{"compound": "CrNi4", "space_group": "I4/m", "method": "MACE-MPA-0 (machine-learned potential)", "lowest ω_opt(Γ) (< 0 if imaginary) [cm-1]": 168.8}